Computed values

AlSb(110)/Na interface; DFT (r2SCAN); interface energy E_int: -1.20 J/m2
CoCl₂O₈ (2L); r2SCAN+rVV10 (remark: this method failed a lab check: normal stiffness); normal stiffness per unit area: 45.1 GPa/nm
cubic ScPt(110) on a hexagonal MoTe₂(0001) substrate, fit 2; r2SCAN+rVV10 (remark: this method failed a lab check: work of separation); ideal work of separation: 0.924 J/m2
ZnS0.5625Te0.4375/ZnS0.1875Se0.8125 on GaAs(001); HSE06 + SOC; conduction-band offset (ZnS₀.₁₈₇₅Se₀.₈₁₂₅ minus ZnS₀.₅₆₂₅Te₀.₄₃₇₅): -0.308 eV; valence-band offset (ZnS₀.₅₆₂₅Te₀.₄₃₇₅ minus ZnS₀.₁₈₇₅Se₀.₈₁₂₅): 0.507 eV; calculated band gap Eg of ZnS₀.₅₆₂₅Te₀.₄₃₇₅: 2.20 eV; calculated band gap Eg of ZnS₀.₁₈₇₅Se₀.₈₁₂₅: 2.40 eV